Simulation summary

rock-salt ZrN in Fm-3m, +1.5% biaxial strain in the (001) plane by LDA => electronic density of states near the Fermi level (within about 0.2 eV) 0.323 states/eV per atom, Fermi-surface average of vF 10.34 10⁵ m/s, E(ε) − E(0) 10.91 meV per atom, average in-plane stress (tensile positive) 9.612 GPa
W5B2Si in I4/mcm by SevenNet-l3i5 (machine-learned potential) => lowest zone-center optical phonon frequency (negative if imaginary) 86.64 cm-1
VCoSi in F-43m by r²SCAN => static dielectric constant 39.4
ordered Mg0.6Zn0.4O in Immm by GGA-PBEsol => directionally averaged hole effective mass (harmonic mean) 1.500 m₀
MoCo2Al in P4/mmm by GGA-PBE => bulk modulus B0 217 GPa
Rb2TaNbO6 in P4/mmm by r²SCAN (remark: doubtful) => directionally averaged hole effective mass (harmonic mean) 1.461 m₀
LaMg4Si3 in P4/mmm by GGA-PBEsol => D_calc 3.166 g/cm³, mean nearest-neighbor separation 2.693 Å, lattice constant a 4.418 Å, c-axis lattice parameter 8.608 Å, mean distance between the lanthanum site and the 16 closest atoms 3.423 Å
LiPd2Sn in Fm-3m by GGA-PBE => electronic density of states near the Fermi level (within about 0.2 eV) 0.412 states/eV per atom, Fermi-surface average of vF 8.454 10⁵ m/s
ordered Sn0.75Si0.25O2 in C2/m, ε_biax = -0.5% in the (001) plane by rigid-ion Morse (force field) => volume 10.9 A^3/atom
Mn3Co6Al2Sb in P-3m1 by GGA-PBEsol (remark: doubtful: it includes the strain energy of another functional's geometry) => heat of formation -0.26 eV atom⁻¹
NiSi2 in Fm-3m by GGA-PBE (remark: without LO-TO splitting) => ω_max(Γ) 312 cm-1
TiSn2S5Se in P3m1 by MACE-MPA-0+D3(BJ) (machine-learned potential) => lowest zone-center optical phonon frequency (negative if imaginary) 24.09 cm-1
ordered Sn0.5Ge0.25Si0.25 in Pm, -1% [001] uniaxial strain by GGA-PBEsol => E(ε) − E(0) 0.925 meV per atom, uniaxial tensile stress (negative in compression) -1.066 GPa
BaMn6Ni3P5 in P6_3/mmc by GGA-PBE => volume 13.5 A^3/atom
LiCaInF6 in P-31c by HSE06@PBE => computed band gap Eg 7.66 eV
Hg2AsF in P-6m2 by PET-MAD-S 1.6 (machine-learned potential) (remark: without LO-TO splitting) => ω_max(Γ) 216 cm-1